First-principles data

[PBEsol ΔSCF on r2SCAN geometries] HfZrO4 [Pc], Sc on Hf's site next to W on Hf's site, polar orthorhombic phase, Hf and Zr in alternate (001) planes, charge +1, atom: O with 1 W at 1.81 Å, 1 Zr at 2.36 Å and 1 Sc at 2.38 Å, 1.8 Å from the defect (remark: such values missed their lab check): O 1s BE shift referenced to the same crystallographic site in the pristine host = 1.03 eV, O 1s binding energy minus its site-averaged value in the defect-free lattice = 0.80 eV
[G0W0@ωB97X-D3(BJ)//ωB97X-D3(BJ)] gaseous TiF4(NMe3), name: tetrafluoro(trimethylamine)titanium (remark: not checked against measurements): ionisation energy of occupied level 7, counted from the highest, degenerate levels grouped = 15.2 eV, ionisation energy of occupied level 8, counted from the highest, degenerate levels grouped = 15.2 eV, ionisation energy of occupied level 9, counted from the highest, degenerate levels grouped = 15.5 eV, ionisation energy of occupied level 10, counted from the highest, degenerate levels grouped = 15.9 eV, ionisation energy of occupied level 11, counted from the highest, degenerate levels grouped = 17.1 eV, ionisation energy of occupied level 12, counted from the highest, degenerate levels grouped = 17.6 eV
[r2SCAN+rVV10] amorphous SiC:H with a hydrogen content of 42 at.% (simulation cell Si₄₀C₄₄H₆₀), reaction Si-H + CH3OH → Si-OCH3 + H2 of one molecule with one Si-H bond, lowest identified by screening such bonds (remark: barely checked against measurements; the glass is a bond-switching model; probably about 0.2 eV too low, to judge by coupled cluster on molecules): E_TS (vs. free gas + empty glass) = 1.08 eV
[r2SCAN meta-GGA] zircon-type HfSiO₄, pair made of a Si-on-Hf antisite defect and La at the Hf position (Si_Hf–La_Hf), global-minimum configuration found for each charge state (remark: not checked against measurements): minimum principal component of the elastic dipole tensor, charge state -1, Fermi level at the valence band maximum (positive for expansion) = 0.4 eV, elastic dipole tensor, middle principal component, q = -1, E_F at VBM, positive if the defect expands the lattice = 14.0 eV, P_1 in the -1 charge state for E_F = E_v (elastic dipole principal values ordered P_1 ≥ P_2 ≥ P_3, positive for dilatation of the crystal) = 24.5 eV